{"formula": "cubic BAs", "sg": "No. 216", "case": "complex of a carbon dopant on an arsenic site and arsenic on the boron site, q = -1, C3v", "xc": "PBEsol at r2SCAN's lattice", "remark": "the cell may be too small; may depend on the cell's size and k-points", "average distance between the defect C atom and 3 neighboring B atoms [Å]": 1.644}